DFT results

| compound | symmetry | case | theory | density of states within about 0.4 eV of the Fermi level [states/eV per atom] |
|---|---|---|---|---|
| Ba2AgZn4Al3 | P-4m2 | Cd substituting for Ag, 1 in 4 | HSE | 0.448 |
| Ca2Pt2Ge | Fdd2 | neutral Ge-on-Pt antisite defect, 30 atoms per supercell | r²SCAN-L | 0.381 |